Computed values

Formula & Symmetry & System & Functional & Result & expt. \\
\hline
GaTi8N4 & I4/m & dilute Re solute & r²SCAN & heat of solution of Re -0.84 eV; heat of solution of Re at saturation -0.26 eV; change of volume by one atom of Re -3.2 Å³ & - \\
(11$\bar{2}$0)-oriented CoNiSi$_{4}$ surface & R$\bar{3}$m & no spin & GGA-PBEsol & surface energy 1.8 J/m2 & - \\
(11$\bar{2}$3)-oriented Zr$_{3}$N surface & R$\bar{3}$c & - & the study of adsorption in HSE06 (starting from r²SCAN's structures) & adsorption energy of H by HSE06 -1.60 eV & - \\
Y$_{2}$PtGe & P2$_{1}$/m & $\mathrm{B_{i}}$ defect & r²SCAN & binding energy of one added B atom -1.11 eV; volume that one added B atom takes up 3.8 Å³; change of the cell's net moment with one B atom added 0.00 μB & - \\
TiPd5Si & P4/mmm & - & r²SCAN+rVV10 & formation energy -0.7 eV/atom & - \\
Cu$_{2}$MgSiSeS$_{3}$ & Cm & - & r²SCAN & density-of-states mass of the electrons 0.26 mₑ; density-of-states mass of the holes 1.95 mₑ; electrons' least distance to the next band, among the states near their edge 0.29 eV; electron mass in the lightest direction 0.25 mₑ; electron mass in the heaviest direction 0.31 mₑ; distance from the electrons' edge to the other spin's 0.00 eV & - \\
Rb$_{3}$InSb$_{2}$ & Ibam & - & HSE06 & calculated least direct gap 1.24 eV & - \\
Ta$_{3}$W$_{2}$ & I4/mmm & - & GGA-PBEsol & shear modulus 72 GPa; Young's modulus 198 GPa & Ta0.6W0.4 (alloy, Im-3m): Young's modulus = 290 GPa (polycrystal, powder metallurgy, read from smoothed curve) \\
Rb2MnO4 & Pnma & (101) surface & r²SCAN & work function 4.0 eV & - \\
ScInS3 & Cmc21 & - & r²SCAN & formation energy -1.4 eV/atom & - \\
(010)-oriented AgGeSiP$_{3}$ surface & Cc & slab: large & the study of adsorption in HSE06 (starting from r²SCAN's structures) & adsorption energy of CO by HSE06 -0.31 eV & - \\
Ga$_{2}$GeO$_{5}$ & Pnnm & - & HSE06 & calculated least direct gap 4.51 eV; calculated band gap with spin-orbit coupling 4.51 eV & - \\